Calculated properties

1. (100) PbCaO$_{3}$ surface in Pnma, 11.8 Å thick film: HSE EA 5.31 eV
2. RhSbS$_{3}$, substitutional tin on the rhodium site in a sheet, 1-in-8 replacement: HSE06+SOC (remark: doubtful: the cells may be in different spin or electronic states, so their differences needn't come from the stated change) EA 4.94 eV